First-principles data

When the reaction Ru(C6H6)* + O* → Ru* + cyclo[CH(O)CHCHCHCHCH]* on Ru(10-15) is calculated with RPBE//rev-vdW-DF2 (remark: this method puts whole depositions too far uphill), the energy of reaction with all species adsorbed separately is 1.78 eV.

When the reaction NH3* + Cl* → NH2* + HCl* on Mo(110) precovered with 5.3 Cl per nm² (1.12 nm² cell) is calculated with optB88-vdW//rev-vdW-DF2 (remark: not checked against measurements; the layer rearranges into a higher form than its reference, and a lower one may exist; an adsorbed state may be short-lived), the energy of reaction with all species adsorbed separately is 1.34 eV.